## ZnInGaO4 in R3m, Fe on In's site, ordered model, charge +1, 4 unpaired electrons, no free-carrier scattering, 1e20 defects/cm³, averaged over directions
HSE06 (partly with r2SCAN force constants) + T-matrix and Boltzmann transport results
remark: the same calculation in r2SCAN missed its lab check on dopants that give free carriers; the defect's scattering is probably a little low; leaves out scattering by the defect's spin or reorientation; the change in the bonds probably reaches beyond the atoms calculated; the real, disordered material conducts heat much less well
lattice thermal conductivity at 300 K (with only the defect's force-constant change): 21.3 W/(m K)